Computed values

Task: estimate the PBE0-D3(BJ)//ωB97X-D3(BJ) result for the gas-phase dissociative ionization e⁻ + InH(NEt2) → In(NEt2)⁺ + H + 2 e⁻ (remark: not checked against measurements).
Answer: thermochemical reaction threshold ΔE(0 K) 7.64 eV

Task: estimate the ωB97M-V//r2SCAN+rVV10 with a CCSD(T) cluster correction result for the etch step (*O)2Si(OH)2 + HF(g) + NH3(g) → (*O)SiF(OH)2 + *OH + NH3(g) (HF breaking the Si-O back bond, with NH3 as the proton's relay) on α-quartz SiO2(0001) with 9.7 geminal silanols per nm² (1.44 nm² cell) (remark: not checked against measurements).
Answer: co-adsorption energy of both molecules before reaction (negative if bound) -1.00 eV, reaction energy from the separated reactants to the separated products 0.54 eV and reaction energy with products still adsorbed, relative to the separated reactants -0.03 eV

Task: estimate the PBEsol ΔSCF on r2SCAN+rVV10 geometries result for a surface Hf atom (bonded to 6 O, and to O of the adsorbate; 1.3 Å below the adsorbate-free surface's top heavy atom) beside intact adsorbed iPrOH on clean m-HfO2(-111) (coverage 0.76 × 10¹⁴ cm⁻²) (remark: its lab check passed, but had no case like this; less sure for a transition metal in a compound).
Answer: Hf 4f7/2 CLS relative to the substrate component 0.04 eV

Task: estimate the transition-state theory on rev-vdW-DF2//r2SCAN+rVV10 result for the reaction C4H12NSi* + H2O → C4H13NOSi + H* at a full inhibitor layer of bis(dimethylamino)dimethylsilane (bound by SiMe2(NMe2)2 + H* → SiC4H12N* + C2H7N; 2.0 per nm²) on β-phase Si3N4(0001) covered by 6.0 OH and 6.0 NH per nm² (1.50 nm² slab cell, gas phase at 10 Pa) (remark: r2SCAN+rVV10 missed its lab check on layers' densities and losses; the slab has a lower form).
Answer: Arrhenius activation energy E_a with the adsorbed state as initial state, T = 250 °C 1.36 eV, log10 of the forward rate constant from the adsorbed state (s⁻¹) at 250 °C -1.3, decadic logarithm of the reverse reaction rate constant, k in s⁻¹, at 250 °C -2.8, −k_B d ln k_des/d(1/T) of the gaseous product at 250 °C 0.84 eV, log10 of the first-order rate constant for desorption of the gaseous product in s⁻¹ at 250 °C 9.9 and log10 of the reaction probability at 250 °C -15.7

Task: estimate the B3LYP-D4/C-PCM result for the second transition state in the aqueous oxidation of the Si-Si bond of Si(SiH3)F2-SiH3 (a cluster model of silicon) by H2O2 with H3O⁺ (3 further explicit waters, etchant at 1 mol/L, its parts already together, multistep oxidation; at this point: Si-O forms, Si-Si breaks, O-O breaks and H transfer).
Answer: Si–Si(leaving group) distance 2.450 angstrom and imag. freq. (abs. value) 325 cm-1

Q: What does r2SCAN-D4//ωB97X-D3(BJ) give for the gas-phase dissociative ionization e⁻ + MnBr2 → MnBr + Br⁺ + 2 e⁻ (remark: not checked against measurements)?
A: The thermochemical reaction threshold ΔE(0 K) is 15.75 eV.

Q: What does B2GP-PLYP-D3(BJ)//ωB97X-D3(BJ) give for the dipolar dissociation (DD) channel e⁻ + ZrCl4(C2H4) → Cl⁻ + [ZrCl3(C2H4)]⁺ + e⁻ (gas phase) (remark: not checked against measurements)?
A: The thermochemical reaction threshold ΔE(0 K) is 7.68 eV.

Task: estimate the r2SCAN+rVV10 result for an MFM capacitor of tetragonal (P4mm) PbTiO3 (001) with its TiN(001) top and bottom electrodes shorted (17 cation planes thick, ending in TiO2, rock-salt TiN strained to fit the film, abrupt single-domain model, at the interface that the polarization points toward) (remark: not checked against measurements; the electrode is strained by up to 8.1%).
Answer: N_contacts/A for O(film)–Ti(electrode) 13.3 per nm², shortest contact distance between film O and electrode Ti atoms 2.04 angstrom, average length of interfacial contacts between O atoms of the film and Ti atoms of the electrode 2.04 angstrom, N_contacts/A for Ti(film)–N(electrode) 6.6 per nm², shortest contact distance between film Ti and electrode N atoms 2.09 angstrom and average length of interfacial contacts between Ti atoms of the film and N atoms of the electrode 2.09 angstrom

Task: estimate the r2SCAN-D4//ωB97X-D3(BJ) result for the Pb(OH)3⁻ + OH channel of dissociative attachment to Pb(OH)4 in the gas phase (remark: not checked against measurements).
Answer: thermochemical reaction threshold ΔE(0 K) -1.19 eV

Q: What does r2SCAN+rVV10 give for W-doped Mo(110) with 0.25 ML W substituted in the surface layer (remark: the added element's arrangement is assumed)?
A: The Mo d-band center relative to E_F, topmost layer is -0.21 eV and the W d-band center relative to E_F, topmost layer is -0.05 eV.

Q: What does HSE06 hybrid DFT give for a Mn atom occupying a Si lattice site (Mn_Si) in 4H-silicon carbide (4H polytype, charge 0, spin 3/2, on the hexagonal site of Si, about C3v symmetry, nucleus: Si with 4 C at 1.88 to 1.89 Å, 3.09 Å from the atom with the most spin, mean of 6 alike) (remark: may be spin-contaminated; the isotropic part lacks core polarization)?
A: The eigenvalue of A(²⁹Si) closest to zero is -9.70 MHz, the ²⁹Si hyperfine parameter A_2 (principal values ordered by magnitude) is -10.0 MHz and the largest-magnitude principal value of the ²⁹Si hyperfine tensor is -12.1 MHz.

Task: estimate the scalar-relativistic MP2 result for a single gas-phase pair of neutral C and V atoms (lowest state found, referenced to the free atoms) (remark: not checked against measurements).
Answer: interatomic potential at 0.1 Å 10054.0 eV, interatomic potential at 0.125 Å 7047.9 eV, interatomic potential at 0.15 Å 5183.2 eV, interatomic potential at 0.2 Å 3029.4 eV, interatomic potential at 0.25 Å 1887.1 eV and interatomic potential at 0.3 Å 1240.2 eV

Q: What does B3LYP-D4/C-PCM give for the aqueous cleavage of the Si-F bond of Si(OH)2F-F by acid hydrolysis with H3O⁺ (3 further explicit waters, etchant at 1 mol/L, associative path) (remark: this method missed its lab check; probably too high, as the hydronium must stay beside the bond)?
A: The Gibbs free energy rise ΔG (25 °C, between the two barrier-defining points of ωB97M-V) is 87.7 kJ mol⁻¹.

Q: What does detailed balance with unit sticking on RPBE//rev-vdW-DF2 give for adsorbed TaF4 on Si-terminated TaSi2(10-12) (remark: the same calculation in rev-vdW-DF2 missed its lab check on binding energies)?
A: The lg(k_des/s⁻¹) at T = 200 °C is 2.4, the lg(k_des/s⁻¹) at T = 300 °C is 5.0 and the lg(k_des/s⁻¹) at T = 400 °C is 6.8.

Task: estimate the RPBE result for Ti at the symmetric tilt GB in hcp Ru with boundary plane (11-24) and tilt axis [1-100] (with 1.55 solute atoms per square nanometre) (remark: the same calculation in r2SCAN missed its lab check).
Answer: E_seg at the most stable site (reference: most stable site in bulk Ru, negative = bound) -0.38 eV

Task: estimate the HSE06 on r2SCAN+rVV10 geometries result for the 180° domain wall on (100) in polar orthorhombic (Pca21) Hf0.5Zr0.5O2 (with the tetragonal pattern kept and the polar layers in register, cations ordered in planes that alternate along c, at -1% biaxial strain across the polar axis) (remark: not checked against measurements).
Answer: calculated E_gap (of a single domain, on the supercell's k-mesh) 5.6 eV, calculated E_gap (with the walls, on the supercell's k-mesh) 5.3 eV, VBM position relative to the single-domain VBM 0.18 eV and ΔE_c relative to a single domain -0.13 eV

Q: What does HSE06 on r2SCAN geometries give for a Zn atom (bonded to 4 O; 3.97 Å from the defect) at an O vacancy (charge 0; the missing O was bonded to 3 In and 1 Zn; nearest metals Zn at 1.5 Å, In at 2.0 Å, In at 2.4 Å, In at 2.7 Å and In at 3.4 Å) in amorphous In-Ga-Zn oxide (In:Ga:Zn = 3:1:2) (remark: such values missed their lab check; a learned potential made the glass; includes a lasting rearrangement of the glass)?
A: The ⁶⁷Zn quadrupole coupling constant (C_Q) is 24.8 MHz.

Q: What does r2SCAN-D4//ωB97X-D3(BJ) give for dissociative electron ionisation of an isolated CoF(CO)3 molecule giving neutral Co(CO)3, F⁺ and 2 outgoing electrons (remark: not checked against measurements; a ground state's spin is unsure)?
A: The thermochemical reaction threshold ΔE(0 K) is 21.66 eV.

Q: What does r2SCAN on rescaled PBEsol geometries give for a free-standing 1.05 nm diameter [0001] nanowire of Co in P63/mmc (33 atoms per repeat) (remark: not checked against measurements)?
A: The energy ΔE above the bulk crystalline phase (T = 0 K) is 0.651 eV atom⁻¹ and the excess energy per unit nominal surface area at 0 K is 2.59 J m⁻².

Task: estimate the r2SCAN meta-GGA result for an In atom (bonded to 6 O at 2.13 to 2.40 Å) in amorphous In-Ga-Zn-O (In:Ga:Zn = 10:1:1) (defect-free, melt-quenched sample 4) (remark: such values missed their lab check, which had only other elements; a learned potential made the glass).
Answer: quadrupole coupling constant C_Q of ¹¹⁵In 202 MHz and η_Q 0.28

Q: What does rev-vdW-DF2 give for D022 titanium trialuminide?
A: The ΔH_f(298 K), harmonic approximation is -0.400 eV atom⁻¹.

Task: estimate the HSE06-D3(BJ)//r2SCAN+rVV10 result for the etch step (*Si)SiCl3 + Cl(g) → *Si• + SiCl4(g) (Cl• breaking the last Si-Si back bond; once the site has reacted with 2 HCl) on Si(100)-(2×1), with one H on each dimer atom (1.18 nm² cell) (remark: this method missed its lab check on barriers; a barrierless path may exist; its electronic state is in doubt; semilocal DFT tends to lower or remove radicals' barriers; the saddle covers only a later part of the step; the saddle covers only part of the step).
Answer: backward barrier from the adsorbed product state 1.62 eV

Task: estimate the LC-ωPBE-D3(BJ)/SMD//B3LYP-D4 result for Si–Si bond rupture in aqueous medium with HF as the etching species (silicon represented by the cluster SiHF2–SiH3) (3 additional explicit water molecules, 1 M etchant, associative mechanism) (remark: this method missed its lab check; the change with temperature is unreliable).
Answer: log10 of the per-bond transition state theory rate in s⁻¹ at 80 °C in 1 M etchant -2.2

Q: What does r2SCAN meta-GGA give for a Ga atom (bonded to 4 O; 2.98 Å from the defect) at interstitial H (charge -1; as a hydroxyl; nearest metals Zn at 2.5 Å, Ga at 2.6 Å, Ga at 2.6 Å, Zn at 2.7 Å and In at 3.0 Å) in amorphous InGaZnO4 (a-InGaZnO4) (remark: not checked against measurements; a learned potential made the glass; it may ionize in a larger cell; metals trap two of the electrons, and in HSE06 such forms are almost never as stable as charge +1; includes a lasting rearrangement of the glass; without the cell's charged background, about 0.2 eV higher per unit of positive charge; with the core hole its sign may differ)?
A: The initial-state ΔBE(Ga 1s) vs. the Ga mean in the defect-free film is -0.01 eV and the Ga 1s BE shift (initial state only, same atom, defective minus pristine) is 0.20 eV.